DFT results

HSE run on wurtzite aluminum nitride (space group #186), Li-on-Al substitution adjacent to an O-on-N substitution, charge 0, spin 1/2, about Cs symmetry, nucleus: Al with 4 N at 1.87 to 1.91 Å, 1.89 Å from the atom with the most spin, mean of 2 alike finished: quadrupole coupling constant CQ(²⁷Al) = 5.43 MHz, η = 0.44, net unpaired spin inside the atomic Voronoi polyhedron = -0.003 electrons, integrated s spin density inside the atomic PAW sphere = -0.003 electrons, p contribution to the site's PAW-sphere spin magnetisation = -0.005 electrons, integrated d spin density inside the atomic PAW sphere = 0.003 electrons
PBEsol on HSE06 geometries run on sapphire (alumina), Ga-on-Al substitution adjacent to an Al monovacancy, charge -2, spin 1/2, about C1 symmetry, nucleus: Al with 6 O at 1.83 to 1.96 Å, 1.86 Å from the atom with the most spin finished: quadrupole coupling constant CQ(²⁷Al) = -2.24 MHz, net unpaired spin inside the atomic Voronoi polyhedron = -0.004 electrons